crystal; symmetry; case; functional; remark; result; measured
NiCu2Ag; P4/mmm; in the NiCu2Zn lattice; PBE; doubtful; mean Fermi velocity 5.265 10⁵ m/s; -
FeCoPdNi; Pmmm; -; PBE; -; "mean Fermi velocity 3.439 10⁵ m/s; spin polarisation near the Fermi level -60.82 %; largest spin moment on one atom 2.966 μB"; -
ThSi2; I4/mmm; -; r2SCAN+SOC; -; "mean Fermi velocity 6.109 10⁵ m/s; energy relative to the I41/amd structure 377.2 meV/atom"; -
AuCu; Pm-3m; -; MS2; doubtful; mean Fermi velocity 10.28 10⁵ m/s; -
body-centered cubic Au; -; -; PBEsol; -; "mean Fermi velocity 14.05 10⁵ m/s; elastic constant C11 162.8 GPa; elastic constant C12 173.3 GPa; elastic constant C44 71.53 GPa"; -
CdIn; Pmmn; under biaxial strain of -4.5% in the (001) plane, other dimensions fixed; PBE; doubtful; mean Fermi velocity 12.61 10⁵ m/s; -
SrSn2; P6/mmm; -; r2SCAN; doubtful; mean Fermi velocity 7.151 10⁵ m/s; -
fcc Ag; -; -; r2SCAN; -; mean Fermi velocity 14.65 10⁵ m/s; -
W; Im-3m; -; PBE; -; "mean Fermi velocity 7.859 10⁵ m/s; shear modulus (Hill average) 145.0 GPa; Young's modulus (Hill average) 375.3 GPa; elastic constant C11 506.0 GPa; elastic constant C12 202.3 GPa; elastic constant C44 140.7 GPa"; shear modulus = 150 GPa (soft), Young's modulus = 410 GPa (bcc), C11 = 501 GPa (cubic, single crystal, 293 K), C12 = 198 GPa (bcc, single crystal, 298 K), C44 = 151 GPa (bcc, single crystal, 298 K)
HfZrN2; P-6m2; -; AM05; doubtful; mean Fermi velocity 4.670 10⁵ m/s; -
InGaNSb; R3m; biaxially strained by +2.4% in the (10-10) plane; SCAN; doubtful; mean Fermi velocity 4.766 10⁵ m/s; -
IrCo2Ni; R-3m; -; PBE; not the ground state; "mean Fermi velocity 2.699 10⁵ m/s; spin polarisation near the Fermi level -44.90 %; largest spin moment on one atom 1.769 μB; Drude plasma energy (mean over directions) 6.066 eV; Drude plasma energy (in the basal plane) 6.499 eV; Drude plasma energy (along c) 5.091 eV"; -